Calculated properties

Within DFT-r2SCAN, Rh2NiMg3 (No. 65) is found to have a theoretical density of 6.45 g/cm^3, a formation energy with respect to competing phases of 14 meV/atom and a DOS at E_F of 0.47 per eV per atom.